Computed values

Crystal & Symmetry & Case & Method & Remark & Result \\
\hline
MgMoN2 & P63/mmc & - & LDA & - & theoretical max. energy gap near E_F 0.745 eV; theoretical energy gap between occupied and unoccupied states 0.745 eV \\
Sr-Au-Bi compound Sr₂Au₂Bi & - & (110) film, thickness ≈ 14 Å, indices referred to the ordered cell, Ba substituted for the outermost Sr & PBEsol & - & mean nearest-neighbour (NN) spacing 2.983 Å; separation of the outermost nuclei along the surface normal 12.15 Å; substituent–host nearest-neighbor distance in the film 3.177 Å \\
barium iron niobium oxide Ba₂FeNbO₆ & Fm3̄m & point defect S_O, substitution level 1/24 & CAM-B3LYP & not the ground state & theoretical max. energy gap near E_F 5.218 eV; theoretical energy gap between occupied and unoccupied states 5.218 eV; M_tot per cell 20 μ_B; maximum local spin moment 4.126 μ_B \\
tantalum niobium carbide TaNb₁₅C₈ & Cm & - & r2SCAN & - & lattice constant a 9.949 Å; length of lattice vector b 6.188 Å; c-axis length 10.96 Å \\